Computed values

r²SCAN+rVV10 predicts that the reaction O-Al(NMe2)2* + H2O → O-Al(NMe2)(OH)* + HNMe2 (co-reactant's ligand exchange; following O-H* + Al(NMe2)3 → O-Al(NMe2)2* + HNMe2; the grafted Al is bonded to one O and one OH of the surface) on (101) surface of α-cristobalite SiO2 with 4.9 Q³ silanols per nm² (A_cell = 1.63 nm²) has a TS bond length of the new Al-O bond of 1.86 Å, a TS bond length of the new H-O bond of 1.68 Å, a TS bond length of the new H-N bond of 1.51 Å, a transition-state O-H bond length, shorter of the two bonds broken of 1.00 Å, a transition-state O-H bond length, longer of the two bonds broken of 1.10 Å and a saddle-point distance R(Al···N) of the bond broken in the reaction of 1.86 Å.